Simulation summary

Cd7S4Te3 (Imm2) / PET-MAD-S 1.6 (machine-learned potential) / GH 14.30 GPa / polycrystalline Young's modulus (Hill) 39.04 GPa / maximum zone-centre vibrational frequency of the computational cell 278.2 1/cm / Poisson's ratio (Voigt–Reuss–Hill average) 0.365 / polycrystalline P-wave velocity 3.572 km s⁻¹ / speed of sound (shear waves, polycrystal) 1.648 km s⁻¹
FeMn4Ge3 (P4/mmm) / PET-OMat-S (machine-learned potential) (remark: without LO-TO splitting) / ω_max(Γ) 254 1/cm
Nb3WC2N2 (Pmm2) / r2SCAN+SOC (remark: doubtful: it includes the strain energy of another functional's geometry) / enthalpy of formation -0.67 eV/atom
Mg6SeO5 (P31m) / HSE (remark: doubtful: it includes the strain energy of another functional's geometry) / enthalpy of formation -2.46 eV/atom